{"formula": "decomposition step of surface-bound cyclic CCCHCHCHCH to cyclic CCCCHCHCH plus adsorbed H on Mo(321)", "xc": "RPBE//rev-vdW-DF2", "activation barrier relative to the adsorbed reactant [eV]": 0.98}
{"formula": "dissociation of surface-bound cyclo[CH₂CH₂CH₂CH₂CH] into cyclo[CH₂CH₂CH₂CHCH]* and H* on CoSi₂(111) terminated by Si", "xc": "r²SCAN+rVV10//rev-vdW-DF2", "remark": "the same calculation in rev-vdW-DF2 missed its lab check", "activation barrier relative to the adsorbed reactant [eV]": 1.08}
{"formula": "reaction Ru(CH3NC(CH3)NCH2)(Me-amd)* → Ru(Me-amd)* + CH3NC(CH3)NCH2* on Ru(10-11)", "case": "Me-amd: N,N'-dimethylacetamidinate", "xc": "RPBE//rev-vdW-DF2", "remark": "the barrier may be too low, as DFT didn't follow the whole path", "activation barrier relative to the adsorbed reactant [eV]": 0.91}
{"formula": "the reaction CH3CCH* → CH2CCH* + H* on Si-terminated hexagonal MoSi2(10-11)", "xc": "RPBE//rev-vdW-DF2", "activation barrier relative to the adsorbed reactant [eV]": 0.86, "TS energy vs. gas-phase reactant [eV]": -0.85}
{"formula": "elementary step *CH₂CHC → *CHCHC + *H on the Si/Ti-terminated (131) facet of TiSi₂ (C54 structure, a < b < c)", "xc": "rev-vdW-DF2", "remark": "this method missed its lab check; the barrier may be too low, as DFT didn't follow the whole path", "activation barrier relative to the adsorbed reactant [eV]": 0.99}
{"formula": "decomposition of adsorbed Rh(CH₂CHCH₂)₃ to adsorbed Rh(CH₂CHCH₂)₂ and adsorbed CH₂CHCH₂ on Rh(111) with 10.2 preadsorbed O atoms per nm²", "case": "slab area 1.57 × 10⁻¹⁴ cm² per cell", "xc": "r²SCAN+rVV10//rev-vdW-DF2", "remark": "the same calculation in rev-vdW-DF2 missed its lab check on clean surfaces' barriers; the path may rise further; only an estimate, as no saddle converged; the slab's lower magnetic state isn't used", "activation barrier relative to the adsorbed reactant [eV]": 0.15}
{"formula": "bond scission of adsorbed CH₃CH(CH₂)OH that gives CH₃C(CH₂)OH* and H* on copper (111)", "xc": "RPBE//rev-vdW-DF2", "activation barrier relative to the adsorbed reactant [eV]": 0.95}
{"formula": "the reaction CH2CN* → CHCN* + H* on Ni(111)", "xc": "RPBE//rev-vdW-DF2", "activation barrier relative to the adsorbed reactant [eV]": 0.96}
{"formula": "NiSi(010) surface step HCHO(ad) → CH₂(ad) + O(ad) (Ni/Si-terminated, cell edges b < a < c)", "xc": "optB88-vdW//rev-vdW-DF2", "remark": "the same calculation in rev-vdW-DF2 missed its lab check", "activation barrier relative to the adsorbed reactant [eV]": 1.30, "TS energy vs. gas-phase reactant [eV]": -1.07}
{"formula": "reaction IrO(MeCp)* → IrO* + (MeCp)* on Ir(111)", "xc": "rev-vdW-DF2", "remark": "this method missed its lab check; the path may rise further; only an estimate, as no saddle converged", "activation barrier relative to the adsorbed reactant [eV]": 1.07}
{"formula": "O–P bond cleavage in adsorbed PO, leaving O* and P*, on IrAl(110) with mixed Al/Ir termination", "xc": "RPBE//rev-vdW-DF2", "activation barrier relative to the adsorbed reactant [eV]": 0.72}
{"formula": "Co(CO)₃* → Co(CO)₂* + CO* on Al/Co-terminated CoAl(110)", "xc": "rev-vdW-DF2", "remark": "this method missed its lab check; an earlier saddle may be higher", "activation barrier relative to the adsorbed reactant [eV]": 0.38}